First-principles data

Within LAK, the (11-20) surface of trigonal GaAl2AsSb2 in No. 156 (6.4 Å film) (remark: doubtful: it includes the strain energy of another functional's geometry) is found to have a specific surface energy of 0.66 J/m^2.
The (11-20) surface of HfZrSe4 in R-3m (5.0 Å film) was studied in PET-OMat-S (machine-learned potential), where its specific surface energy equals -0.18 J/m^2.
The (010) surface of Hf4ZnSn in C2/m (3.6 Å film) was studied in LDA, where its specific surface energy equals 2.19 J/m^2.
The (010) surface of Be3ZnSTeSe2 in Cm (11.4 Å film) was studied in PBE, where its specific surface energy equals 0.60 J/m^2.
The (0 1 0) surface of monoclinic dicopper tin trisulfide (11.4 Å film) was studied in LDA (remark: doubtful: it includes the strain energy of another functional's geometry), where its specific surface energy equals 0.71 J/m^2.
The (1 0 0) surface of tetragonal Li2Sn5 in No. 127 (10.2 Å film) was studied in PBEsol, where its specific surface energy equals 0.56 J/m^2.
Within r²SCAN+rVV10, the (1 1 0) surface of orthorhombic NaLiAl2Se4 in No. 20 (13.2 Å film) (remark: doubtful: it includes the strain energy of another functional's geometry) is found to have a specific surface energy of 0.40 J/m^2.
Within r²SCAN, the (100) surface of CsAlBr4 in Pnma (12.6 Å film) (remark: doubtful: it includes the strain energy of another functional's geometry) is found to have a specific surface energy of 0.08 J/m^2.